crystal, system, functional, remark, result
"In-Ga-Zn oxide (amorphous, 1:1:2 metal atomic ratio)", "Zn atom (bonded to 4 O; 3.17 Å from the defect) at an O vacancy (charge 0; the missing O was bonded to 1 Ga and 2 Zn; nearest metals Ga at 1.5 Å, Zn at 1.6 Å, Zn at 1.7 Å, Zn at 3.2 Å and Ga at 3.3 Å)", HSE06 on r2SCAN geometries, such values missed their lab check; a learned potential made the glass, ⁶⁷Zn quadrupole coupling constant (C_Q) -25.7 MHz
reduced-density amorphous InGaZnO4 (ρ = 4.75 g cm⁻³), "Zn atom (neighbours O at 1.84, 1.90 and 1.95 Å; nearest metal In at 2.89 Å; 2.28 Å from the defect) at an O vacancy (charge +2; the missing O was bonded to 1 In, 1 Ga and 1 Zn; nearest metals Zn at 2.3 Å, In at 3.3 Å, Ga at 3.3 Å and In at 3.6 Å)", LAK on r2SCAN geometries, such values missed their lab check; a learned potential made the glass, ⁶⁷Zn quadrupole coupling constant (C_Q) 53.1 MHz; η (EFG) 0.42
a-In-Zn-O (cation ratio In:Zn = 1:5), "Zn atom (neighbours O at 1.89, 1.98 and 2.20 Å; H at 1.58 Å; nearest metal Zn at 2.56 Å; 1.58 Å from the defect) at an O vacancy holding two H (charge 0; as two H on metals; the missing O was bonded to 1 In and 3 Zn; nearest metals Zn at 2.0 Å, Zn at 2.1 Å, In at 2.4 Å, Zn at 2.6 Å and Zn at 2.6 Å)", LAK on r2SCAN geometries, such values missed their lab check; a learned potential made the glass, ⁶⁷Zn quadrupole coupling constant (C_Q) 35.2 MHz; η (EFG) 0.62
a-In-Zn-O (cation ratio In:Zn = 1:3), "Zn atom (bonded to 4 O at 1.93 to 2.07 Å), defect-free, melt-quenched sample 1", HSE06 on r2SCAN geometries, such values missed their lab check; a learned potential made the glass, ⁶⁷Zn quadrupole coupling constant (C_Q) 12.6 MHz
amorphous In-Ga-Zn oxide (In:Ga:Zn = 1:1:4), "Zn atom (bonded to 5 O; 2.67 Å from the defect) at an O vacancy holding two H (charge +2; as one H on metal and a hydroxyl; the missing O was bonded to 2 Ga and 1 Zn; nearest metals Ga at 1.8 Å, Zn at 1.9 Å, Ga at 2.0 Å, Ga at 3.2 Å and Ga at 3.4 Å)", r2SCAN meta-GGA, such values missed their lab check; a learned potential made the glass, ⁶⁷Zn quadrupole coupling constant (C_Q) 8.9 MHz; η (EFG) 0.69
amorphous In-Ga-Zn oxide (In:Ga:Zn = 2:1:1), "Zn atom (bonded to 4 O at 1.91 to 2.14 Å), defect-free, quenched sample 4", r2SCAN with semicore states, such values missed their lab check; a learned potential made the glass, ⁶⁷Zn quadrupole coupling constant (C_Q) -25.3 MHz
a-Ga-Zn-O (cation ratio Ga:Zn = 1:2), "Zn atom (bonded to 4 O; to 5 O without the defect; 3.00 Å from the defect) at an O vacancy holding two H (charge 0; as two H on metals; the missing O was bonded to 1 Ga and 3 Zn; nearest metals Zn at 1.6 Å, Ga at 1.9 Å, Zn at 1.9 Å, Zn at 3.0 Å and Zn at 3.2 Å)", LAK on r2SCAN geometries, "such values missed their lab check; a learned potential made the glass; the sign means little, as η is near 1", ⁶⁷Zn quadrupole coupling constant (C_Q) -23.2 MHz